compound & case & method & remark & mean length of the stretching bonds [Å] \\
\hline
α-cristobalite SiO2(101) surface with 4.9 single silanol groups per nm² & band of the Si-O stretch of OH bonded to Si (mixed with the bend of CH bonded to two C and Hf; motion of the slab's own bonds; the lower in wavenumber of 2 such; 2 modes per cell) at the reacting site after the step O-H* + HfCp(NMe2)3 → O-Hf(C5H5)(NMe2)2* + HNMe2, cell covering 1.6 square nanometres & PBEsol & the product may have lower forms & 1.639 \\
Cl-terminated Si(111) (one Cl per surface Si atom) & band of the Si-Cl stretch of Cl bonded to Si (mixed with the motion of the slab's own bonds; one mode per cell), cell covering 1.2 square nanometres & rev-vdW-DF2 & - & 2.077 \\